Calculated properties

Calculations on [Fe(C₂H₇NO)(H₂O)₅]³⁺ in aqueous solution (octahedral, sextet, ligand bound by 1 alcohol O, protonated at amine N; ligand, in any protonation state: ethanolamine) with ωB97M-V/SMD//B3LYP-D4 with no outer waters yield a Wiberg bond order from Fe to the ligand's alcohol O of 0.80, a lowest Fe–OH2 Wiberg bond index of 0.18 and a largest Wiberg index between iron and any aqua ligand of 0.22.